* Ti2AlC (space group P63/mmc), V migration by the interstitial mechanism: r2SCAN (remark: not checked against measurements) migration energy in the (001) plane 0.49 eV, upper bound on the barrier to 3D long-range migration, Em 5.37 eV, transition-state solution energy of V, highest saddle, vs. elemental bulk V 2.42 eV